Simulation summary

## Y3Ir2 (space group R-3, rhombohedral), iridium-193 Mössbauer spectra
r2SCAN results
isomer shift at Ir nuclei with respect to a metallic Ir absorber: 2.33 mm/s

## NaBaIr (space group R-3m, rhombohedral), iridium-193 Mössbauer spectra
r2SCAN results
isomer shift at Ir nuclei with respect to a metallic Ir absorber: 2.30 mm/s

## LuIrZn4 (space group F-43m), 193Ir Mössbauer spectrum
r2SCAN results
isomer shift at Ir nuclei with respect to a metallic Ir absorber: -1.25 mm/s
electric quadrupole splitting at the iridium nucleus: 0.00 mm/s

## RuIr2 (space group P-3m1, trigonal), iridium-193 Mössbauer spectra
r2SCAN results
isomer shift at Ir nuclei with respect to a metallic Ir absorber: 0.37 mm/s

## CsCdIrBr6 (space group P312, trigonal), iridium-193 Mössbauer spectra
r²SCAN+rVV10 results
isomer shift at Ir nuclei with respect to a metallic Ir absorber: -1.95 mm/s

## UIr2Si2 (space group I4/mmm), 193Ir Mössbauer spectrum
r2SCAN results
isomer shift at Ir nuclei with respect to a metallic Ir absorber: -0.05 mm/s

## CsRb2IrBr6 (space group Pmmn, orthorhombic), iridium-193 Mössbauer spectra
r²SCAN+rVV10 results
isomer shift at Ir nuclei with respect to a metallic Ir absorber: -2.02 mm/s

## PuNiIr (space group Imma, orthorhombic), iridium-193 Mössbauer spectra
r2SCAN results
isomer shift at Ir nuclei with respect to a metallic Ir absorber: 1.49 mm/s

## Sc2NiIrGa4 (space group Amm2, orthorhombic), iridium-193 Mössbauer spectra
r2SCAN results
isomer shift at Ir nuclei with respect to a metallic Ir absorber: 0.54 mm/s

## SrFeIrAs2 (space group I-4m2, tetragonal), iridium-193 Mössbauer spectra
r2SCAN results
isomer shift at Ir nuclei with respect to a metallic Ir absorber: -0.55 mm/s

## La6IrGa2 (space group Amm2), 193Ir Mössbauer spectrum
r2SCAN results
isomer shift at Ir nuclei with respect to a metallic Ir absorber: 2.13 mm/s

## Ti5Ir3 (space group P6_3/mcm, hexagonal), iridium-193 Mössbauer spectra
r2SCAN results
isomer shift at Ir nuclei with respect to a metallic Ir absorber: 2.27 mm/s

## Mn2CoIr (space group I-4m2, tetragonal), iridium-193 Mössbauer spectra
r2SCAN results
isomer shift at Ir nuclei with respect to a metallic Ir absorber: 1.09 mm/s

## HfIr2Pt (space group P4/mmm, tetragonal), iridium-193 Mössbauer spectra
r2SCAN results
isomer shift at Ir nuclei with respect to a metallic Ir absorber: 0.27 mm/s

## Ba3InIr2O9 (space group P63/mmc), 193Ir Mössbauer spectrum
r2SCAN results
isomer shift at Ir nuclei with respect to a metallic Ir absorber: -0.53 mm/s

## CoNi4Rh2Ir (space group P2/m, monoclinic), iridium-193 Mössbauer spectra
r2SCAN results
isomer shift at Ir nuclei with respect to a metallic Ir absorber: 0.92 mm/s

## Sc4IrIn3 (space group P4/mmm, tetragonal), iridium-193 Mössbauer spectra
r2SCAN results
isomer shift at Ir nuclei with respect to a metallic Ir absorber: 1.40 mm/s

## Sc6Ru5Ir (space group Immm, orthorhombic), iridium-193 Mössbauer spectra
r2SCAN results
isomer shift at Ir nuclei with respect to a metallic Ir absorber: 1.36 mm/s

## Ba4Ti2IrO10 (space group Cmce, orthorhombic), iridium-193 Mössbauer spectra
r2SCAN results
isomer shift at Ir nuclei with respect to a metallic Ir absorber: -0.62 mm/s

## Ac2BiIrO8 (space group P-1, triclinic), iridium-193 Mössbauer spectra
r2SCAN results
isomer shift at Ir nuclei with respect to a metallic Ir absorber: 0.32 mm/s

## CaRuIrP2 (space group P3_221, trigonal), iridium-193 Mössbauer spectra
r2SCAN results
isomer shift at Ir nuclei with respect to a metallic Ir absorber: 0.38 mm/s

## Mg2RhIrSn4 (space group Amm2, orthorhombic), iridium-193 Mössbauer spectra
r2SCAN results
isomer shift at Ir nuclei with respect to a metallic Ir absorber: -0.27 mm/s

## Co4IrGa5 (space group P4/mmm), 193Ir Mössbauer spectrum
r2SCAN results
isomer shift at Ir nuclei with respect to a metallic Ir absorber: -1.03 mm/s

## V3Ir2Pt (space group P4/mmm, tetragonal), iridium-193 Mössbauer spectra
r2SCAN results
isomer shift at Ir nuclei with respect to a metallic Ir absorber: 1.40 mm/s

## Sr2Rh3IrGa4 (space group P-4m2, tetragonal), iridium-193 Mössbauer spectra
r2SCAN results
isomer shift at Ir nuclei with respect to a metallic Ir absorber: 0.01 mm/s

## Zr6IrBi2 (space group P-62m), 193Ir Mössbauer spectrum
r2SCAN results
isomer shift at Ir nuclei with respect to a metallic Ir absorber: 2.60 mm/s

## Mg2IrAl (space group P63/mmc), 193Ir Mössbauer spectrum
r2SCAN results
isomer shift at Ir nuclei with respect to a metallic Ir absorber: 1.01 mm/s

## Zr3Ir2Au3 (space group P-62m, hexagonal), iridium-193 Mössbauer spectra
r2SCAN results
isomer shift at Ir nuclei with respect to a metallic Ir absorber: 1.73 mm/s

## LaZrIr2Zn (space group I-4m2), 193Ir Mössbauer spectrum
r2SCAN results
isomer shift at Ir nuclei with respect to a metallic Ir absorber: 2.09 mm/s

## Sc2IrSi2 (space group C2/m, monoclinic), iridium-193 Mössbauer spectra
r2SCAN results
isomer shift at Ir nuclei with respect to a metallic Ir absorber: 0.35 mm/s

## IrSi2 (space group Fm-3m, cubic), iridium-193 Mössbauer spectra
r2SCAN results
isomer shift at Ir nuclei with respect to a metallic Ir absorber: 1.21 mm/s
electric quadrupole splitting at the iridium nucleus: 0.00 mm/s

## Fe3RhIr (space group Cmcm), 193Ir Mössbauer spectrum
r2SCAN results
isomer shift at Ir nuclei with respect to a metallic Ir absorber: 0.27 mm/s